DFT results

Calculations on orthorhombic MnCoNi2 (Pmmm) (on the lattice of MnCoPt2) with PBE yield a density of states within about 0.4 eV of the Fermi level of 1.423 states/eV per atom and a largest spin moment on one atom of 3.724 μB.
Calculations on hexagonal TaNbCo4 (P-6m2) (+1.2% biaxial strain in the (0001) plane) with PBE yield a density of states within about 0.4 eV of the Fermi level of 1.425 states/eV per atom, a spin polarisation near the Fermi level of -8.01 % and a largest spin moment on one atom of 0.784 μB.
With PBEsol, we obtain for monoclinic TaNbMo4P6 (Cm) (-4.5% biaxial strain in the (100) plane) (remark: doubtful: the average over energy may be far from the value at the Fermi level itself, and can even change the other way) a density of states within about 0.4 eV of the Fermi level of 0.426 states/eV per atom.
With PBE, we obtain for hexagonal MoNb5N6 (P-6m2) a density of states within about 0.4 eV of the Fermi level of 0.305 states/eV per atom.